monoclinic Pd₅AuAgIn₅ (Cm) | DFT-PBEsol | mean distance from the Pd site to its 10 nearest neighbours: 2.765 Å
monoclinic Ni₄PdAgIn₆ (P2/m) | DFT-r2SCAN | mean distance from the Pd site to its 10 nearest neighbours: 2.691 Å